Q: What does r2SCAN give for a neutral missing Sr atom (v$_{Sr}$) in SrTiSi$_2$O$_7$ (#63) (Sr-rich regime)?
A: The E$_f$ is 11.43 eV.

Q: What does r2SCAN give for a neutral missing Pr atom (v$_{Pr}$) in PrFeGe$_3$ (#107) (Pr-rich regime)?
A: The E$_f$ is 4.21 eV.

Task: estimate the r2SCAN result for a neutral Mo vacancy in NbW5Mo4 (P4/mmm) (site 2g at 0 0 0.2, Mo-rich) (remark: ends as W on Mo's site beside a vacancy of W).
Answer: E$_f$ 3.39 eV

Q: What does r2SCAN give for a neutral missing O atom (v$_{O}$) in YSAG (yttrium scandium aluminium garnet) (O-rich regime)?
A: The E$_f$ is 6.83 eV.

Q: What does r2SCAN give for a neutral Al vacancy in 1H-CaAlSi (P-6m2) (Al-rich)?
A: The E$_f$ is 0.78 eV.

Q: What does r2SCAN give for a neutral missing O atom (v$_{O}$) in CaSn(BO$_3$)$_2$ (#148) (O-rich regime)?
A: The E$_f$ is 5.53 eV.

Q: What does r2SCAN give for a neutral missing P atom (v$_{P}$) in Si$_5$O(PO$_4$)$_6$ (silicon oxide phosphate) (#148) (P-rich regime)?
A: The E$_f$ is 13.19 eV.

Task: estimate the r2SCAN result for a neutral missing C atom (v$_{C}$) in Y$_2$Fe$_{17}$C$_3$ (#166) (C-rich regime).
Answer: E$_f$ 0.46 eV

Task: estimate the r2SCAN result for a neutral missing Ge atom (v$_{Ge}$) in MgGeAs$_2$ (magnesium germanium diarsenide) (#122) (Ge-rich regime) (remark: ends as As on Ge's site beside a vacancy of As).
Answer: E$_f$ 1.97 eV

Task: estimate the r2SCAN result for a neutral missing Ba atom (v$_{Ba}$) in Ba$_3$SrTi$_4$O$_{12}$ (#107) (2a position, fractional coordinates 0, 0, 0, barium-rich environment).
Answer: E$_f$ 9.27 eV

Task: estimate the r2SCAN result for a neutral Na vacancy in NaGeTaO5 (C2/c) (Na-rich).
Answer: E$_f$ 5.38 eV

Q: What does r2SCAN give for a neutral missing P atom (v$_{P}$) in Sr$_3$(BO$_3$)P (#194) (P-rich regime)?
A: The E$_f$ is 4.74 eV.

Q: What does r2SCAN give for a neutral missing Y atom (v$_{Y}$) in YScZnAl (#216) (Y-rich regime)?
A: The E$_f$ is 1.62 eV.

Task: estimate the r2SCAN result for a neutral Nb vacancy in Ti3NbN4 (Pm-3m) (Nb-rich).
Answer: E$_f$ 1.28 eV

Q: What does r2SCAN give for a neutral missing Ag atom (v$_{Ag}$) in Ag$_3$NSeO$_3$ (#161) (Ag-rich regime) (remark: ends as O on Ag's site beside a vacancy of O)?
A: The E$_f$ is 0.18 eV.

Task: estimate the r2SCAN result for a neutral missing F atom (v$_{F}$) in K$_2$PbBe$_2$F$_8$ (#166) (Wyckoff site 18h, x = 0.16, y = 0.84, z = 0.57, fluorine-rich growth).
Answer: E$_f$ 6.26 eV